Calculations on the reaction SiH2(NEt2)2 → SiH2(NEt2)2* (between the inhibitors; SiH2(NEt2)2 = bis(diethylamino)silane) at a full inhibitor layer of (dimethylamino)trimethylsilane (bound by SiMe3(NMe2) → SiC5H14N* + ½ H2; 1.9 per nm²) on bare Ru(0001) slab (1.57 nm² cell) with rev-vdW-DF2//r2SCAN+rVV10 (remark: not checked against measurements; the inhibitors move aside, over an unknown barrier; the top may be a constrained point on the way into the layer) yield a transition-state energy relative to the separated reactants of 0.22 eV and an activation energy from the adsorbed state of 0.69 eV.
With optB88-vdW//rev-vdW-DF2, we obtain for atomic Cl adsorbed on Rh(111) precovered with 6.0 I per nm² (1.01 nm² cell) (remark: the same calculation in rev-vdW-DF2 missed its lab check on clean surfaces) an energy of adsorption (negative = exothermic) of -3.00 eV and a change in adsorption energy relative to the clean surface (positive = weaker binding) of 0.52 eV.
Calculations on tetrakis(tert-butoxo)hafnium adsorbed on a full inhibitor layer of bis(dimethylamino)dimethylsilane (bound by SiMe2(NMe2)2 + H* → SiC4H12N* + C2H7N; 1.7 per nm²), less one molecule per cell, on amorphous HfO2 with 6.7 OH/nm² (1.19 nm² cell) with transition-state theory on rev-vdW-DF2//r2SCAN+rVV10 (remark: not checked against measurements; crowded by its periodic images; one patch of a glass that a learned potential made; with estimated vibrations) yield an Arrhenius E_des for intact molecular desorption at 250 °C of 1.05 eV, a log10(k_des/s⁻¹) for molecular desorption at 150 °C of 8.3, a log10(k_des/s⁻¹) for molecular desorption at 250 °C of 10.7 and a log10(k_des/s⁻¹) for molecular desorption at 350 °C of 12.3.
Calculations on H interstitial in amorphous InGaZnO4 (cooling rate 3 K/ps) (Fermi level at the conduction band minimum, against ½H2) with HSE06 (relaxed in HSE06) (remark: a learned potential made the glass; the activation energy is too high, to judge by measurements) yield a standard deviation over samples of the minimum E_form plus long-range migration barrier, charge state +1 of 0.06 eV.
Calculations on the etch step (*Si)SiCl3 + HF(g) + H2O(g) → *SiH + H2O(g) + SiCl3F(g) (HF breaking the last Si-Si back bond, with H2O as the proton's relay) on Si(111) with one H on each top Si atom (1.15 nm² cell) with HSE06-D3(BJ)//r2SCAN+rVV10 (remark: r2SCAN+rVV10 missed its lab check on barriers; a higher saddle may lie on the way; the saddle covers only a later part of the step) yield an activation barrier relative to the adsorbed state of 2.07 eV and a transition-state energy relative to the separated reactants of 1.34 eV.
Calculations on the reaction CF3COOH → O2CCF3* + H* (opening one of the surface's Si-O bonds) on amorphous SiO2 with a methylated surface, used as a model of SiOCH, having 2.8 Si-CH3 and 1.4 OH per square nanometer (1.45 nm² cell) with HSE06-D3(BJ)//r2SCAN+rVV10 (remark: not checked against measurements; one patch of a glass that a learned potential made; the slab may have a lower form) yield a final-state energy with products adsorbed, relative to reactants at infinite separation of 0.17 eV.
With HSE06 + one-dimensional multiphonon theory, we obtain for interstitial W in 4H-silicon carbide (net spin 1 μB at charge +3 and 0 μB at charge +2) (remark: the repulsion is overstated; depends on where the coupling is taken; such values missed their lab check badly, and real capture can be far faster) a direct non-radiative multiphonon capture cross-section for holes at room temperature, defect initially in charge state +2 of 1.7e-20 cm², a direct non-radiative multiphonon capture cross-section for holes at 150 K, defect initially in charge state +2 of 5.5e-22 cm², a direct non-radiative multiphonon capture cross-section for holes at 450 K, defect initially in charge state +2 of 9e-20 cm², a hole capture coefficient C_p at room temperature by direct multiphonon capture, initial charge state +2 of 1.6e-13 cm³/s and an activation energy of the hole capture cross section near 300 K for charge state +2 of 0.11 eV.
Calculations on one CO2 molecule in SiCO glass without hydrogen (carbon content 9 at.%, represented by Si42C10O64) (at one cell's bottleneck, in a ring of 6 Si, 2 C and 4 O atoms, centred 1.61 Å from the nearest atom of the undisturbed glass, closest contact O to O 2.32 Å, at the transition state) with r2SCAN+rVV10 (remark: the glass is a bond-switching model; for the intact gas, which may also react with the glass) yield a 7th highest harmonic vibrational wavenumber of the guest in the rigid glass of 300 cm⁻¹ and a 8th highest harmonic vibrational wavenumber of the guest in the rigid glass of 190 cm⁻¹.
Calculations on SiHI(ads) → SiI(ads) + H(ads) on the Cu(111) surface with rev-vdW-DF2 yield a TS Si···H distance (bond cleavage) of 1.99 angstrom, a magnitude of the TS imaginary frequency with the slab atoms held fixed of 443 cm⁻¹, a net Bader charge of the adsorbate at the transition state of 0.03 e and a zero-point vibrational energy correction to the forward reaction barrier of -0.07 eV.
Calculations on an O atom (bonded to 2 In and 1 Ga; 3.96 Å from the defect) at interstitial H (charge -1; as H on metal; nearest metals In at 1.9 Å, In at 1.9 Å, Ga at 2.8 Å, Ga at 2.9 Å and In at 3.2 Å) in amorphous In-Ga-Zn oxide (In:Ga:Zn = 4:2:3) with LAK on r2SCAN geometries (remark: such values missed their lab check; a learned potential made the glass; usually not the lowest form at this charge) yield a NQCC C_Q for ¹⁷O of 4.55 MHz.
Calculations on the reaction Ru(tmm)(CO)3 → Ru(tmm)(CO)2* + CO* (Ru(tmm)(CO)3 = tricarbonyl(trimethylenemethane)ruthenium) at a full inhibitor layer of 3-hexyne (bound by hexyne → C6H9* + H*; 2.6 per nm²), less one molecule per cell, on bare TiSi2(001) in the C54 phase (1.57 nm² cell, gas at 10 Pa) with transition-state theory on optB88-vdW//r2SCAN+rVV10 (remark: not checked against measurements; other bonds change too; the slab has a lower form; with estimated vibrations) yield a common logarithm of the rate coefficient for the reverse process (per second) at 250 °C of 9.3.
With r2SCAN+rVV10, we obtain for HfF4 adsorbed on TiN(111), with a full layer of NH in the places of the next N (coverage 1.08 per nm², intact) (remark: an idealized termination) a shortest bond length between an Hf atom of the adsorbate and an N atom of the surface of 2.35 angstrom, a shortest bond length between an Hf atom of the adsorbate and an H atom of the surface of 2.35 angstrom, a shortest hydrogen bond donated by surface N-H groups, H···F distance of 1.85 angstrom and a maximum adsorption-induced Hf–F bond length change of 0.098 angstrom.
With ωB97M-V//ωB97X-D3(BJ), we obtain for the gas-phase dissociative ionization e⁻ + Si(vinyl)F → Si(vinyl)⁺ + F + 2 e⁻ (remark: not checked against measurements) a thermochemical threshold at 0 K of 12.91 eV.
Calculations on disorder due to antisite defects in zirconium trialuminide (I4/mmm, no. 139) (D023 structure, long-range order parameter 0.49, where 1 is ordered and 0 random) with r2SCAN on PBEsol geometries (remark: a cell changed shape, which a film might not allow) yield an approximate Zr share of the projected DOS at the Fermi level of 73 % and an approximate Al share of the projected DOS at the Fermi level of 27 %.
Calculations on a-Ga-Zn-O (Ga:Zn = 2:1) containing an H_i defect (charge +1, as a hydroxyl whose O is bonded to Ga at 1.92 Å, Ga at 1.94 Å, with the next O 1.78 Å from H) with r²SCAN (remark: a learned potential made the glass; this method's wavenumbers just missed their lab check) yield a harmonic O–H stretch wavenumber of 3248 cm⁻¹, an O–H bond distance of 0.990 angstrom and a Q_B(H) of 0.63 e.
Calculations on the second transition state in the aqueous cleavage of the Si-H bond of Si(AsH2)(SiH3)(OH)-H (a cluster model of silicon with arsenic) by HF2⁻ (3 further explicit waters, etchant at 1 mol/L, associative path; at this point: Si-H breaks and H transfer) with B3LYP-D4/C-PCM yield a d(Si–H) for the bond to the leaving group of 1.811 angstrom and an absolute value of the imaginary frequency of 316 cm⁻¹.
With ωB97M-V//ωB97X-D3(BJ), we obtain for gaseous GaMe2(CF3) (name: dimethyl(trifluoromethyl)gallium) (remark: not checked against measurements) an adiabatic ionisation potential (AIP) of 9.03 eV, an adiabatic electron affinity EA_ad of 0.58 eV and a vertical photodetachment energy of the anion of 1.53 eV.
With r2SCAN ΔSCF, we obtain for C on O's site next to a vacancy of O in HfZrO4 (Pc) (polar orthorhombic phase, Hf and Zr in alternate (001) planes, charge -2, on the O site with 2 Hf at 2.13 to 2.25 Å and 2 Zr at 2.13 to 2.26 Å and the O site with 2 Hf at 2.12 to 2.24 Å and 2 Zr at 2.15 to 2.26 Å, atom: Zr with 1 C at 2.10 Å and 5 O at 2.12 to 2.27 Å, 2.1 Å from the defect) (remark: such values missed their lab check, which had only other elements) a Zr 3d binding energy shift with respect to the pristine bulk of -2.19 eV, an initial-state term of ΔE_B(Zr 3d) (defective minus perfect crystal) of -1.42 eV and a final-state contribution to the Zr 3d core-level shift relative to the perfect crystal of -0.77 eV.
With r²SCAN, we obtain for Pca2₁ HfO2 with Y on 6.25% and Nb on 6.25% of the cation sites ((001) film at +2% biaxial strain, one quasi-random Hf28Y2Nb2O64 cell, single domain, axis 1 the long one and 3 along the polarization as counted from fluorite) (remark: not checked against measurements) a stiffness coefficient C11 of 170 GPa, a stiffness coefficient C22 of 358 GPa, a stiffness coefficient C33 of 355 GPa, a stiffness coefficient C23 of 101 GPa, a stiffness coefficient C13 of 40 GPa and a stiffness coefficient C12 of 40 GPa.
Calculations on a freestanding nanowire (growth direction [100], diameter 1.2 nm) of AlPt (P2_13, no. 198) (38 atoms per repeat, as Al19Pt19) with r²SCAN yield a fraction of bulk bonds broken in the ideal cut (bond cutoff 3.12 Å) of 22 % and a share of atoms with fewer nearest neighbours than in the bulk (ideal cut) of 63 %.
With r2SCAN-D4/SMD//B3LYP-D4, we obtain for the aqueous cleavage of the Ga-N bond of Ga(OH)2(H2O)-NHGa(OH)2(H2O) (a cluster model of GaN) by Cl⁻ (3 further explicit waters, etchant at 1 mol/L, a path on which the metal first binds the new group) (remark: this method missed its lab check; the metal has fewer neighbors than in many solids, so may react far more easily than its film; the metal may hold too few waters; ωB97M-V's barriers on metals are below measured ones; forms with a further bridge, which can be much lower, were left out) an overall free-energy barrier ΔG‡ (25 °C, largest climb from the reactants or any earlier minimum) of 52.7 kJ/mol and a log₁₀(k_TST/s⁻¹) per bond (25 °C, [etchant] = 1 M) of 3.6.
Calculations on the second transition state in the aqueous cleavage of the Si-N bond of Si(NH2)F2-NHSiH3 (a cluster model of silicon nitride) by F⁻ (3 further explicit waters, etchant at 1 mol/L, associative path; at this point: 2 H transfers) with B3LYP-D4/C-PCM yield a d(Si–N) for the bond to the leaving group of 1.728 angstrom and an absolute value of the imaginary frequency of 656 cm⁻¹.
Calculations on a bilayer of α-In2Se3-type Ga2Se3 (fourfold side down) in AbBcA AcCbA stacking (sites lettered from the bottom, anions in capitals) with HSE06-D3(BJ) on r2SCAN+rVV10 geometries (remark: not checked against measurements; sensitive to the layer spacing, which this method didn't relax) yield an energy relative to AbBcA BaAcB stacking of 119.79 meV per unit cell.
Calculations on the gas-phase reaction Al(CH3CH(CH3)O)(CH3)2 + HOSiH2OSiH2OH → Al(OSiH2OSiH2OH)(CH3CH(CH3)O)(CH3) + CH4 (path: direct proton transfer from the second OH; second reactant: a molecular model of a pair of neighbouring silanols; surface modeled: silica) with r2SCAN-D4//ωB97X-D3(BJ) (remark: not checked against measurements) yield a ΔH_TS (298 K, singlet, step 1 of 2, vs. separated reactants) of -68.3 kJ/mol.